Within r2SCAN+rVV10, the band of the O-H stretch of hydrogen-bonded OH bonded to Ge (the higher in wavenumber of 2 such; one mode per cell) at the reacting site after the step Ge-O-H* + Hf(NMe2)4 → Ge-O-Hf(NMe2)3* + HNMe2 (earlier: GeCl4 binds at O-H and loses Cl as HCl, then H2O replaces the grafted group's Cl with OH, releasing HCl (three times)) on α-cristobalite SiO2(101) with a single-silanol density of 4.9 nm⁻² (1.6 nm² surface cell) (remark: such values missed their lab check in r2SCAN+rVV10; the product may have lower forms; rough for a hydrogen-bonded group) is found to have a 0→1 transition wavenumber (Morse oscillator estimate) of 3167 1/cm. The band of the N-H stretch of weakly hydrogen-bonded NH bonded to two Si (2 modes per cell) at the reacting site before the step Ru(dmbd)(CO)3 → Ru(dmbd)(CO)2* + CO (dmbd = 2,3-dimethylbutadiene) on (0001) surface of β-Si3N4 bearing 6.0 NH2 and 6.0 NH per square nanometer (1.5 nm² surface cell) was studied in r2SCAN+rVV10 (remark: such values missed their lab check in r2SCAN+rVV10; rough for a hydrogen-bonded group), where its 0→1 transition wavenumber (Morse oscillator estimate) equals 3222 1/cm.